DFT results

| crystal | space group | method | mean free path l<sub>e</sub> of conduction electrons at 300 K [nm] |
|---|---|---|---|
| AlB2-type MgB2 | P6/mmm | PBEsol | 19.53 |